DFT results

NiIrGe2 (space group P21/m), (011) surface; PET-MAD, on structures that it relaxed and DFT didn't (remark: on (011), next to Ge, Ir and Ni); H2 dissociation final-state energy E_FS (adjacent fragments, ML potential energies and geometries) -0.04 eV
Zr2NS(0001) surface (space group P63/mmc, hexagonal); PET-MAD, on structures that it relaxed and DFT didn't (remark: on (0001), next to Zr); H2 dissociation final-state energy E_FS (adjacent fragments, ML potential energies and geometries) -2.79 eV
Ba2MnO3(1 0 -1) surface (space group C2/c, monoclinic); PET-MAD, on structures that it relaxed and DFT didn't (remark: on (10−1), next to Ba and Mn); H2 dissociation final-state energy E_FS (adjacent fragments, ML potential energies and geometries) -0.58 eV
Mn10RhPd33I2(0 0 1) surface (space group Amm2, orthorhombic); PET-MAD, on structures that it relaxed and DFT didn't (remark: on the second side of (001), next to Mn and Pd); H2 dissociation final-state energy E_FS (adjacent fragments, ML potential energies and geometries) 1.02 eV
Li2MgNiAs2 (space group I-42d), (110) surface; PET-MAD, on structures that it relaxed and DFT didn't (remark: on (110), next to As and Ni); H2 dissociation final-state energy E_FS (adjacent fragments, ML potential energies and geometries) 0.39 eV
ZrSn2 (space group Fddd), (311) surface; PET-MAD, on structures that it relaxed and DFT didn't (remark: on (311), nearest to Sn and Zr); H2 dissociation final-state energy E_FS (adjacent fragments, ML potential energies and geometries) -0.42 eV
TiTa2V2O10 (space group P-421m), (110) surface; PET-MAD, on structures that it relaxed and DFT didn't (remark: on (110), next to O and V); H2 dissociation final-state energy E_FS (adjacent fragments, ML potential energies and geometries) 0.92 eV
Nb7Ir22Zn7 (space group C2/m), (001) surface; PET-MAD, on structures that it relaxed and DFT didn't (remark: on (001), next to Zn); H2 dissociation final-state energy E_FS (adjacent fragments, ML potential energies and geometries) -0.03 eV
Sr3Ru8O18(0 0 1) surface (space group C2/m, monoclinic); PET-MAD, on structures that it relaxed and DFT didn't (remark: on the O side of (001), next to O); H2 dissociation final-state energy E_FS (adjacent fragments, ML potential energies and geometries) -0.51 eV
Y2MgO2Se2(11-20) surface (space group R-3m, rhombohedral); PET-MAD, on structures that it relaxed and DFT didn't (remark: on (11−20), next to Mg, O and Y); H2 dissociation final-state energy E_FS (adjacent fragments, ML potential energies and geometries) -0.09 eV
RbRa27In24OSe19(0 0 1) surface (space group Cm, monoclinic); PET-MAD, on structures that it relaxed and DFT didn't (remark: on the Ra2Se side of (001), next to O and Ra); H2 dissociation final-state energy E_FS (adjacent fragments, ML potential energies and geometries) -0.40 eV